Simulation summary

## CeTi4C2O4 [P2/m]
r2SCAN meta-GGA results
energy of formation: -2.42 eV per atom

## RbSbO$_{2}$ [No. 15]
r2SCAN meta-GGA results
net moment: 0.00 μB per atom